First-principles data

With r²SCAN, we obtain for interstitial N at the coincidence interface of C54 TiSi2(001) with Ru(0001) (one solute atom per 0.79 nm², matched at 1:3 surface cells, rotated by 29.9°, Ru strained by 2% and 1.4%, with a the shortest axis and c the longest) (remark: this method missed its lab check; an idealized interface, with no sites tried inside the Ru; the conductor would break within itself first) a Rice-Wang ΔW_sep per solute, solute retained on the cleaved TiSi2 surface (< 0 embrittling) of -1.94 eV and a ΔW_sep (solute on the TiSi2 fracture surface) of -0.40 J/m^2.
Calculations on wurtzite Al0.67Sc0.33N with 8.33% B on the cation sublattice ((0001) film with ε_xx = ε_yy = 0% in the film plane, one Al28Sc16B4N48 SQS supercell, all dipoles reversed together via the layered hexagonal structure) with r2SCAN+rVV10 (remark: not checked against measurements) yield a ferroelectric switching energy barrier of 203.1 meV per formula unit and an energy of the polarization-reversed state with respect to the starting state, for a fixed dopant arrangement of 23.2 meV per formula unit.
Calculations on TiF4 adsorbed on Al-terminated γ-TiAl(110) with optB88-vdW//rev-vdW-DF2 (remark: the same calculation in rev-vdW-DF2 missed its lab check) yield a binding energy to the surface (negative if bound) of -2.66 eV and a formation energy with Ti(s), HF(g) and H2(g) as reference states of -8.64 eV.
Calculations on the gas-phase reaction SiI3OCH3 → SiIOCH3 + I2 with r2SCAN-D4//PBE0-D3(BJ) (remark: the same calculation in ωB97M-V missed its lab check on main-group barriers; the saddle lies below the separated products; the program warned about an electronic state) yield a ΔH‡(298 K), single step of 265.1 kJ mol⁻¹.
With r²SCAN, we obtain for a C interstitial in monoclinic HfO2 (M_tot = 1 μ_B at q = +3, M_tot = 0 μ_B at q = +2, metastable state at q = +2) (remark: one charge is never the lowest (negative U); such values missed their lab check) a full width at half maximum of the emission band at 0 K for electron capture at charge +3 of 0.59 eV.
Calculations on the gas-phase reaction e + CFClBrI → CClBrI + F⁺ + 2e with ωB97M-V//ωB97X-D3(BJ) yield a thermochemical threshold at 0 K of 21.87 eV.
With PBEsol on r2SCAN geometries, we obtain for diffusion of interstitial Si in Zr (space group P6_3/mmc) (remark: not checked against measurements; activation energies built on it missed their lab check) a migration barrier within the (001) plane of 0.40 eV and a 3D migration barrier of 0.65 eV.
With PBEsol + Boltzmann transport with a constant relaxation time, we obtain for SnGaSr (space group P6_3/mmc) (relaxed using the r2SCAN functional) (remark: the same calculation in r2SCAN missed its lab check on Hall coefficients for a constant mean free path; so anisotropic that a polycrystal's value can lie far from the mean) a weak-field ordinary Hall coefficient at 295 K with the magnetic field along the a axis of -4.16 ×10⁻¹⁰ m³/C, an ordinary Hall coefficient R_0 in the low-field limit (T = 295 K, H ∥ c, negative for electrons) of -52.9 ×10⁻¹⁰ m³/C and a direction-averaged ordinary low-field Hall coefficient R_H at 295 K (negative for electrons) of -20.4 ×10⁻¹⁰ m³/C.
With HSE06 on r2SCAN geometries, we obtain for interstitial H (charge 0; as H on metal; nearest metals Zn at 1.7 Å, Ga at 2.4 Å, Zn at 2.5 Å, Ga at 2.8 Å and In at 3.0 Å) in InGaZnO4 (amorphous, quench rate = 270 K/ps) (remark: not checked against measurements; a learned potential made the glass; the structure isn't a minimum in HSE06; this form is never the stable one in HSE06) an rms width of the whole ESR spectrum from In, Ga and H hyperfine coupling of 18.9 mT, an overall ESR hyperfine broadening from In, Ga and H nuclei (standard deviation σ, single dominant nucleus excluded) of 7.0 mT and a spin PR (fraction of the ~170-atom supercell) of 0.029.
Calculations on an In atom (neighbours O at 2.08, 2.13, 2.15, 2.16 and 2.27 Å; nearest metal In at 3.21 Å) in amorphous multicomponent oxide with In, Ga and Zn cations in a mole ratio of 1:2:1 (quenched structure 1, no defects) with r2SCAN ΔSCF (remark: not checked against measurements; a learned potential made the glass) yield an E_B(In 3d) − ⟨E_B(In 3d, defect-free film)⟩ of 0.09 eV.
Calculations on t-phase Hf0.5Zr0.5O2 (P42/nmc) with 6.25% Sc (cation-site basis) and 1.56% compensating O vacancies (O-site basis) (epitaxial constraint: polar phase (111), biaxial strain +2%, orientation of lowest energy for this phase, 1 SQS, Hf15Zr15Sc2O63) with LDA (remark: the same calculation in r2SCAN+rVV10 missed its lab check; the tetragonal cell is distorted, and is tetragonal only on average) yield an average low-frequency dielectric constant at constant strain of 32.4, an out-of-plane static dielectric constant (constant strain, fourfold axis ~55° from the surface normal) of 25.4, a lowest principal low-frequency permittivity at constant strain, electronic plus ionic of 20.7, an intermediate principal component of the static permittivity tensor (clamped) of 31.7 and a largest principal static dielectric constant at fixed strain of 45.0.
Calculations on the gas-phase reaction Ta(NtBu)Br3 → Ta(NtBu)Br2 + Br with ωB97M-V//PBE0-D3(BJ) yield a BDE_298 of 394.5 kJ mol⁻¹, a ΔG (298 K, 1 bar) of 350 kJ mol⁻¹, a ΔG (500 K, 1 bar) of 318 kJ mol⁻¹ and a ΔG (700 K, 1 bar) of 287 kJ mol⁻¹.
Calculations on Al on Si's site in 3C-SiC (space group F-43m) (charge -1, no free-carrier scattering, 1e20 defects/cm³) with HSE06 (partly with r2SCAN force constants) + T-matrix and Boltzmann transport (remark: the same calculation in r2SCAN missed its lab check on dopants that give free carriers; the defect's scattering is probably a little low) yield a κ_L (300 K, defect IFC perturbation only) of 454 W/m-K.
Calculations on an intermediate of the gas-phase ligand exchange Ru(MeCp)2 + AlH3 → RuH(MeCp) + AlH2(MeCp) (singlet, both breaking and forming bonds present) with PBE0-D3(BJ)//ωB97X-D3(BJ) (remark: not checked against measurements) yield an enthalpy minus the summed enthalpies of the isolated reactants, all at 298 K of -32.2 kJ mol⁻¹.
With r2SCAN+rVV10, we obtain for the reaction P-O + H2 → P-H + H-O of one molecule with one P-O bond in borophosphosilicate glass (BPSG) with 3 B and 2 P atoms per 14 Si atoms (Si28B6P4O75 cell) (at one 1.58 Å bond picked for a low transition state, with the attacked P bonded to 4 O, and the leaving O to 1 P and 1 Si at an angle of 122° to the bond, at the transition state) (remark: the glass is a bond-switching model; the highest of 3 saddles; the H passes by way of another atom; a higher saddle may lie on the way) a QTAIM charge of the attacked P center of 3.77 e, a QTAIM charge of the leaving O atom of -1.58 e, a partial charge (Bader) on the attacking H of the molecule of -0.42 e and a Bader charge q(H) of the transferred atom of 0.41 e.
With r²SCAN, we obtain for W migration by the interstitial mechanism in IrO2 (space group P42/mnm) a Bader charge on W in the most stable configuration of 2.70 e, a W magnetic moment in the lowest-energy configuration of 0.0 Bohr magnetons, a defect-induced volume change upon relaxation, lowest-energy state of 16.5 Å³, a shortest W-O distance in the lowest-energy state of 1.89 angstrom and a shortest W-Ir distance in the lowest-energy state of 2.40 angstrom.
With PBEsol, we obtain for the open step along [1-100] on the (0001) surface of Ru (space group P63/mmc) (unreconstructed, one layer high, from the vicinal (11-26) surface with terraces 4.0 Å wide, mean of two alternating steps, mean over the Ru atoms with 11 neighbours within 3.15 Å) a displacement Δz from the ideal bulk site along the outward normal of the vicinal surface of 0.04 angstrom, an average bond length change relative to bulk of -0.4 % and an occupied d-band center relative to the Fermi level of -3.22 eV.
Calculations on gaseous BMeI (name: iodo(methyl)boron) with PBE0-D3(BJ)//ωB97X-D3(BJ) (remark: not checked against measurements) yield an IP_vert of 7.76 eV, a vertical EA of 0.28 eV, an adiabatic electron affinity of 0.84 eV and an anion vertical detachment energy of 1.63 eV.
Calculations on an O vacancy with added F near the interface of amorphous HfO2 on amorphous InGa3Zn2O8 (0.7 Å into the amorphous InGa3Zn2O8 from interface 1) with r²SCAN (remark: one site in one model; a nearby site is lower; a lower state of another sort isn't counted; a lower structure may be missing; not checked against measurements) yield an E_b(F) referenced to F interstitial 5.4 Å inside a-InGa3Zn2O8, bound > 0, E_F = E_V of a-InGa3Zn2O8 of -0.32 eV, an energy to release F to an interstitial site 5.4 Å into amorphous InGa3Zn2O8, Fermi level at mid-gap of amorphous InGa3Zn2O8 of 1.12 eV and an E_B, positive when bound, relative to interstitial F 5.4 Å deep in amorphous InGa3Zn2O8, E_F = E_CBM of amorphous InGa3Zn2O8 of 1.12 eV.
With r2SCAN+rVV10, we obtain for aluminum and niobium co-doped HfO2, monoclinic P21/c polymorph, 3.12% and 3.12% of cation sites respectively (fully relaxed Hf30AlNbO64 supercell, one special quasi-random structure) (remark: not checked against measurements) a shortest lattice parameter of the pseudocubic cell of 5.078 angstrom, a middle pseudocubic lattice parameter of 5.155 angstrom and a longest pseudocubic axis of 5.264 angstrom.
With PBE0-D3(BJ), we obtain for the gas-phase reaction TiCp(OMe)3 + H2O → TiCp(OH)(OMe)2 + MeOH (remark: not checked against measurements) a reaction enthalpy ΔH_r at T = 298 K of 12.1 kJ mol⁻¹ and a reaction entropy at 298 K and 1 bar of 8 J/(mol K).
Calculations on Pca2₁ HfO2 with La on 6.25% and Ta on 6.25% of the cation sites (σ = 0, one Hf28La2Ta2O64 SQS supercell, coherent polarization reversal with polar/spacer layer exchange) with r2SCAN+rVV10 (remark: not checked against measurements) yield an energy of the polarization-reversed state with respect to the starting state, for a fixed dopant arrangement of -3.3 meV per formula unit and a P_sp (half the switching charge along c) of 52.5 μC/cm².
With r2SCAN+rVV10, we obtain for the reaction O-H* + SiCl4 → O-SiCl3* + HCl (first ligand exchange) on hydroxyl-terminated α-Al2O3(0001), 15.3 bridging OH per nm² (1.37 nm² surface cell) (remark: not checked against measurements) a ΔE_ads before reaction (negative if bound) of -0.45 eV, an energy of the separated products relative to the separated reactants of -0.35 eV and an energy of the separated products relative to the separated reactants, at the best site found of -0.50 eV.
With RPBE//rev-vdW-DF2, we obtain for the reaction CH2* → CH* + H* on Al-terminated Al3Ta(110) (remark: not checked against measurements) a reaction energy with each species adsorbed separately of 0.80 eV.
Calculations on the elementary step H2* → 2H* on the Ni(111) surface with r2SCAN+rVV10//rev-vdW-DF2 (remark: not checked against measurements) yield a reaction energy with each species adsorbed separately of -0.85 eV.
Calculations on the reaction O-H* + ZrCl4 → O-ZrCl3* + HCl (first ligand exchange) on hydroxylated wurtzite ZnO(10-10), with 3.0 terminal OH, 3.0 bridging OH and 3.0 H2O per nm² (1.34 nm² cell) with r2SCAN+rVV10 (remark: other bonds change too; the saddle may be that of another motion) yield a d(H–Cl) at the TS (bond formed) of 1.31 angstrom, a d(Zr–O) at the TS (bond formed) of 1.94 angstrom, a d(O–H) at the TS (bond cleaved) of 1.93 angstrom, a d(Zr–Cl) at the TS (bond cleaved) of 3.04 angstrom and a ν_i(TS), lower bound of 675 cm^-1.
Calculations on vacancy-compensated antipolar Pbca-ZrO2 (6.25 cation% La, 3.12 cation% Ge, 1.56% of O sites vacant) (fully relaxed Zr29La2GeO63 supercell, one special quasi-random structure) with r2SCAN+rVV10 (remark: not checked against measurements) yield a shortest lattice parameter of the pseudocubic cell of 5.061 angstrom, a middle pseudocubic lattice parameter of 5.116 angstrom and a longest pseudocubic axis of 5.267 angstrom.
Calculations on the reaction O-H* + HfCl4 → O-HfCl3* + HCl at a full inhibitor layer of (dimethylamino)trimethylsilane (bound by SiMe3(NMe2) + H* → SiC3H9* + C2H7N; 3.0 per nm²), less one molecule per cell, on hydroxylated m-ZrO2(-111), bridging OH coverage 4.5 nm⁻² (1.33 nm² supercell, gas pressure 10 Pa) with transition-state theory on optB88-vdW//r2SCAN+rVV10 (remark: not checked against measurements; with estimated vibrations) yield a lg(r_net / s⁻¹) per site, competing pathways excluded, T = 150 °C of 4.2, a lg(r_net / s⁻¹) per site, competing pathways excluded, T = 250 °C of 4.1 and a lg(r_net / s⁻¹) per site, competing pathways excluded, T = 350 °C of 4.1.
With ωB97M-V/C-PCM//B3LYP-D4, we obtain for the aqueous cleavage of the Si-Ge bond of Si(OSiH3)2(GeH3)-GeH3 (a cluster model of SiGe under its native oxide) by OH⁻ (3 further explicit waters, etchant at 1 mol/L, associative path) (remark: this method missed its lab check; ωB97M-V's barriers for Ge and SiGe are far above those from measured etch rates) a Δ‡G at 25 °C (greatest increase from the reactants or any preceding local minimum) of 48.5 kJ mol⁻¹ and a log10 of the per-bond transition state theory rate in s⁻¹ at 25 °C in 1 M etchant of 4.3.
Calculations on Sn at the coincidence interface of Cu(111) with N-terminated wurtzite AlN(000-1) (substituting on the most open Cu site, one solute atom per 0.72 nm², matched at 13:9 surface cells, rotated by 13.9°, AlN strained by -2.2% and -2.2%) with r²SCAN (remark: not checked against measurements; an idealized interface, with no sites tried inside the AlN) yield an impurity segregation energy with respect to the substitutional position in bulk Cu (negative = attractive) of -0.79 eV.
Calculations on Zr on Ni's site in NiAl (space group Pm-3m) with PBEsol on r2SCAN geometries (remark: not checked against measurements) yield a defect formation energy of dissolved Zr, chemical potentials fixed by bulk Zr and bulk Ni of 2.92 eV.
With transition-state theory on ωB97M-V//r2SCAN+rVV10, we obtain for the reaction N-H* + SiH2(NHtBu)2 → N-SiH2(NHtBu)* + tBuNH2 (first ligand exchange) on β-Si3N4 (0001) surface with NH2 and NH densities of 6.0 and 6.0 nm⁻², respectively (1.50 nm² surface cell) (remark: r2SCAN+rVV10 missed its lab check on barriers) a log10(k/s⁻¹) from the adsorbed state at 100 °C of -8.2, a log10(k/s⁻¹) from the adsorbed state at 200 °C of -3.9, a log10(k/s⁻¹) from the adsorbed state at 300 °C of -1.1 and a log10(k/s⁻¹) from the adsorbed state at 400 °C of 0.9.